Simulation summary

Compound	Space group	Case	Functional	Remark	Result
LaPd4B	P6/mmm	neutral Pd vacancy (6-fold site), 36-atom cell, from the pure elements	PET-MAD-S 1.6 (machine-learned potential)	-	formation energy 1.49 eV
CsGaP	Immm	neutral Cs vacancy, 30-atom cell	DFT (r2SCAN)	-	mean outward shift of the defect site's first shell of neighbours -0.015 Å; largest shift of a host atom 0.376 Å
monoclinic LaPtGe3	P2/m, #10	-	DFT-PBEsol	-	volume 20.6 Å³ per atom
V2ZnN	P63/mmc	-	DFT (r2SCAN)	-	lattice constant a 2.869 Å; lattice constant c 12.92 Å
Ca2RuIr3Si4	P-4m2	Sr substituting for Ca, 1 in 8	hybrid DFT (HSE06)	-	density of states within about 0.4 eV of the Fermi level 0.336 states/eV per atom
tetragonal Fe2Ge3	P-4c2, #116	C(i)^{0} center, 40-atom host supercell, Ge-rich regime	DFT-PBEsol	-	formation energy 3.19 eV
orthorhombic Mg3Au2In	Pmc21, #26	-	PET-MAD-S 1.6 (machine-learned potential)	-	shear modulus (Hill average) 20.60 GPa; Young's modulus (Hill average) 55.86 GPa; Poisson's ratio (Hill average) 0.356; longitudinal speed of sound in a polycrystal 3.342 km/s; transverse speed of sound in a polycrystal 1.580 km/s; elastic Debye temperature 196.6 K
rhombohedral Ba3NiO4	R-3c, #167	Rb(Ba) center, 1/12 substitution	DFT (r2SCAN)	-	lattice constant a 7.850 Å; lattice constant c 16.70 Å; mean distance from the doped site to its 7 nearest neighbours 2.951 Å; change in volume per atom 0.720 %
cubic ScCoGa3	Pm-3m, #221	V(Co)^{0} center, 30-atom supercell, elemental reference states	MACE-MPA-0 (machine-learned potential)	-	formation energy 1.74 eV
(110)-oriented rutile plumbic oxide surface	-	7.1 Å thick layer	mTASK	-	electron affinity 6.83 eV
InGa3Al2As2Sb4	P1	-	hybrid DFT (HSE06)	-	calculated band gap 0.99 eV
monoclinic Ba3Zn2Sn2Pb2	Cm, #8	-	hybrid DFT (HSE06)	-	formation energy -0.57 eV per atom
(100)-oriented tetragonal Y5Bi4Se surface	I4/m, #87	4.8 Å thick layer	DFT (r2SCAN)	-	mean distance to the nearest neighbour 2.981 Å; distance between the film's outermost nuclei 4.613 Å; shortest distance between two atoms 2.908 Å
B2 CaCd	-	-	hybrid DFT (HSE06)	-	density of states within about 0.4 eV of the Fermi level 0.577 states/eV per atom
monoclinic Sr2Cu2In2Se5S	Cm, #8	-	hybrid DFT (HSE06)	doubtful: it includes the strain energy of another functional's geometry	energy of mixing from SrCuInS3 and SrCuInSe3 in the Cmcm structure 4.476 meV/atom
CrRhAs	P31m	V substituting for Cr, 1 in 9	DFT (r2SCAN)	not the ground state	lattice constant a 6.467 Å; lattice constant c 3.732 Å; mean distance from the doped site to its 11 nearest neighbours 2.823 Å; change in volume per atom -0.029 %
(11-20)-oriented hexagonal ScAuSi surface	P-6m2, #187	6.3 Å thick layer	DFT-PBEsol	-	work function 4.38 eV
rhombohedral KNa2Cu3P2	R-3m, #166	Ag(Cu) center, 1/12 substitution	hybrid DFT (HSE06)	-	calculated widest gap near the Fermi level 1.269 eV; calculated gap between filled and empty levels 1.269 eV
tetragonal Nb5As4	I4/m, #87	Ta(Nb) center (12-fold site), 1/15 substitution	DFT (r2SCAN)	-	substitution energy 0.11 eV
orthorhombic Zr4PN2	Cmcm, #63	-	HISS	-	density of states within about 0.4 eV of the Fermi level 0.350 states/eV per atom
Ag6InSn	P-6m2	Sb substituting for Sn, 1 in 6	optPBE-vdW	-	substitution energy 0.20 eV
Y2ScH3I6	Cm	-	DFT (r2SCAN)	-	hole mass (harmonic mean over directions) 1.321 m_e
HfNi2Si2	I4/mmm	Sb substituting for Hf, 1 in 5	SG4	-	density of states within about 0.4 eV of the Fermi level 0.519 states/eV per atom
orthorhombic CaIrO3 (calcium iridate)	Cmcm, #63	(110) facet, 6.0 Å thick layer	BLYP	doubtful	largest spin moment on one atom 0.000 μB
Zr2AuAg	I4/mmm	-	r2SCAN+SOC	-	density of states within about 0.2 eV of the Fermi level 0.999 states/eV per atom; mean Fermi velocity 4.943 10⁵ m/s
(11-20)-oriented trigonal HgZn3S3Te surface	P3m1, #156	6.0 Å thick layer	DFT (LDA)	-	electron affinity 4.11 eV
orthorhombic FeNiSnO4	Imma, #74	Ni(Sn)^{0} center, 28-atom supercell, elemental reference states	optPBE-vdW	doubtful: it includes the strain energy of another functional's geometry	formation energy 0.07 eV
(100)-oriented tetragonal La4CoTe2 surface	I4/mmm, #139	12.1 Å thick layer	r2SCAN+rVV10	-	work function 2.65 eV
SbSe2	R-3m	sheet, 1 layer	PET-OMat-S (machine-learned potential)	doubtful: it includes the strain energy of another functional's geometry	formation energy -0.14 eV per atom
tetragonal CaSc2O4 (calcium scandium oxide)	I41/amd, #141	H(O) center, 1/16 substitution	DFT (r2SCAN)	-	lattice constant a 6.445 Å; lattice constant c 9.102 Å; mean distance from the doped site to its 4 nearest neighbours 2.247 Å; change in volume per atom 0.402 %
tetragonal YSc2InN	P4/mmm, #123	Y(Sc)^{0} center, 30-atom supercell, elemental reference states	PET-OMat-S (machine-learned potential)	-	formation energy 0.22 eV
trigonal V3Mo5N8	P-3m1, #164	v(Mo)^{0} center (site 2 of 3), calculated in a cell of 32 atoms	DFT (r2SCAN)	-	mean outward shift of the defect site's first shell of neighbours 0.003 Å; largest shift of a host atom 0.106 Å